Simulation summary

| compound | symmetry | system | method | total energy per atom referenced to zero strain [meV atom⁻¹] | average in-plane normal stress (+ tensile, − compressive) [GPa] |
|---|---|---|---|---|---|
| RuRh | C2/m | +1.6% equibiaxial strain in (100), other strain components zero | PET-MAD-S 1.6 (machine-learned potential) | 13.36 | 9.496 |